First-principles data

When V2Ag2Te3 (P6_3/mmc, #194) is calculated with DFT (r2SCAN), the maximum atomic magnetic moment μ_max is 2.61 μ_B, the saturation magnetic polarisation Js is 0.00 T and the energy by which FM order is favored over the best competing order is -97 meV per magnetic atom. When Nb2Au3Cu3Se8 (P-43m, #215) is calculated with hybrid DFT (HSE06), the calculated electronic band gap is 1.96 eV.